Crystal, System, Theory, Remark, Result
vacuum-separated ZrO2 (110) slab containing 12 cation layers and constructed from the monoclinic structure (space group P21/c), no adsorbates, r²SCAN+rVV10, not checked against measurements; the k-mesh can miss a band edge, ionisation energy (mean of both faces) 6.04 eV; electron affinity (mean of both faces) 1.89 eV; computed band gap (counting any surface states) 4.15 eV
isolated slab with 8 metal-atom layers built from bulk ferroelectric Pca21 HfO2 in the (110) orientation, "polar c direction, ε∥ = +3% (biaxial), both faces bare", r²SCAN+rVV10, not checked against measurements; the k-mesh can miss a band edge, ionisation energy (mean of both faces) 6.14 eV; electron affinity (mean of both faces) 1.69 eV; computed band gap (counting any surface states) 4.45 eV
vacuum-separated HfO2 (-111) slab containing 6 cation layers and constructed from the monoclinic structure (space group P21/c), "bare, doped with 1 Zr for Hf per 44 Å² cell, dopants in the outermost cation layer", r²SCAN+rVV10, not checked against measurements; the k-mesh can miss a band edge, ionisation energy (face near the dopants) 6.80 eV; ionisation energy (far face) 6.85 eV; electron affinity (face near the dopants) 2.61 eV; electron affinity (far face) 2.66 eV; computed band gap (counting any surface states) 4.19 eV
"substrate-free ultrathin film of anatase-type TiO2 (parent space group I41/amd, (001) orientation, 6 cation layers)", "cell: 2×2, cell area: 57 Å², H2O uptake: 1 per face per cell", one-shot HSE06 on r²SCAN+rVV10 orbitals and geometries, this method missed its lab check; sensitive to the arrangement of H; the k-mesh can miss a band edge, "ionisation energy (from the bulk band edge, mean of both faces) 7.78 eV"
isolated slab with 6 metal-atom layers built from bulk ferroelectric Pca21 HfO2 in the (001) orientation, "polar axis c, 1×2 cell, with 2 × (OH⁻ added on the positive face and H⁺ added on the negative face), doped with 1 Ti for Hf per 52 Å² cell, dopants in the middle layers", one-shot HSE06 on r²SCAN+rVV10 orbitals and geometries, not checked against measurements; sensitive to the arrangement of H; the k-mesh can miss a band edge, ionisation energy (polarization's positive face) 7.61 eV; ionisation energy (polarization's negative face) 6.53 eV; electron affinity (polarization's positive face) 2.38 eV; electron affinity (polarization's negative face) 1.31 eV; computed band gap (counting any surface states) 5.23 eV